Calculated properties

asymmetric Σ17 61.9° (1 $\bar{5}$ 5)/($\bar{7}$ $\bar{1}$ 1) GB in fluorite-type CoSi$_{2}$ with interstitial O, site 55 of 77, sorted from most to least stable with an ML potential, 0.99 solute atoms nm⁻² by r2SCAN (remark: not checked against measurements; may depend on the cell's size) => segregation energy relative to the most stable site in bulk CoSi$_{2}$ (negative if bound) 0.31 eV